Simulation summary

When TlF (Pbcm, orthorhombic) is calculated with r2SCAN meta-GGA, the electronic permittivity by r2SCAN is 4.45.
When Sr$_{2}$SCl$_{2}$ (P-3m1, trigonal) is calculated with r²SCAN+rVV10, the magnetic moment is 0.00 μB per atom.